crystal  space group  case  theory  remark  result
HfZrO4  Pc  W on Hf's site next to a vacancy of O, polar orthorhombic phase, Hf and Zr in alternate (001) planes, charge -1, spin 1/2, on the O site with 1 Hf and 2 Zr at a mean 2.11 Å, about C1 symmetry, nucleus: Zr with 6 O at 2.02 to 2.27 Å, 3.1 Å from the atom with the most spin  r²SCAN on HSE06 geometries  not checked against measurements; this charge is never the stable one; the ground state is unsure; the sign means little, as η is near 1  quadrupole interaction constant eQV_zz/h for zirconium-91 -24.1 MHz
monoclinic ZrO2  P21/c  N on O's site next to Y on Zr's site, charge +3, spin 1/2, on the O site with 3 Zr at a mean 2.09 Å, about C1 symmetry, nucleus: Zr with 7 O at 2.02 to 2.31 Å and 1 N at 2.62 Å, 2.62 Å from the atom with the most spin  DD-PBE0 on HSE06 geometries  -  quadrupole interaction constant eQV_zz/h for zirconium-91 50.8 MHz; Voronoi atomic spin population ρ 0.000 electrons